Q: What does r2SCAN+U give for CsCo₃O₆ in C2/m, no. 12?
A: The formation energy is -1.24 eV per atom.

Task: estimate the HSE06 hybrid DFT result for ZnPtTeO₆ in P3̄1c, no. 163.
Answer: calculated band gap 3.36 eV

Task: estimate the r2SCAN+rVV10 result for Li₃Sc₅Se₈ in R3̄m, no. 166.
Answer: volume 20.0 Å³ per atom

Task: estimate the r2SCAN meta-GGA result for CdIn4Sb4S in Imm2.
Answer: density 5.47 g/cm³, energy above competing phases 37 meV/atom and cohesive energy 2.70 eV/atom

Task: estimate the optB86b-vdW result for Pd₂SeI₂ in I4₁/amd, no. 141.
Answer: density 5.27 g/cm³ and energy above competing phases 86 meV/atom

Q: What does HSE06 hybrid DFT give for MgCrO₄ in C2/m, no. 12?
A: The calculated least direct gap is 3.78 eV.

Q: What does r2SCAN meta-GGA give for La₂NF in R3̄m, no. 166?
A: The magnetic moment is 0.00 μB per atom.

Task: estimate the PBEsol+DMFT at 600 K with a fixed double counting result for Mn10Ge3Si3 in P-62m.
Answer: magnetic ions' share of the states at the poorer edge of the gap by DMFT, taken as 0 if there is no gap or a wide band sets it 0.00 % and mean lasting moment of the Mn atoms by DMFT 2.40 μB

Q: What does r2SCAN+U give for CdNi₂O₄ in I4₁/amd, no. 141?
A: The shear modulus is 42 GPa and the Young's modulus is 115 GPa.

Q: What does r2SCAN meta-GGA give for Sr₂Pt₇Al₁₂ in P6̄, no. 174?
A: The volume is 17.3 Å³ per atom.

Q: What does r2SCAN meta-GGA give for Mn3Se2S4 in Pbca?
A: The bulk modulus is 62 GPa.

Task: estimate the r2SCAN meta-GGA result for the (100) facet of Y₂Co₃Al₉ in Cmcm, no. 63 (NSP calculation).
Answer: work function 4.03 eV

Task: estimate the diffusion Monte Carlo on cohesion (with LDA's fixed nodes, against r2SCAN) result for Sr₃Al₂O₆ in I4/mmm, no. 139.
Answer: correction by diffusion Monte Carlo to the cohesive energy -0.02 eV per atom

Task: estimate the r2SCAN meta-GGA result for Na₃ScBr₆ in P3̄1c, no. 163.
Answer: shear modulus 7 GPa and Young's modulus 20 GPa

Task: estimate the r2SCAN meta-GGA result for ZrNiIr in Imma, no. 74.
Answer: density 12.43 g/cm³, energy above competing phases 42 meV/atom, cohesive energy 6.49 eV/atom and states at Fermi level 1.05 per eV per atom

Task: estimate the r2SCAN meta-GGA result for TiP₂ in Pnma, no. 62.
Answer: volume 14.2 Å³ per atom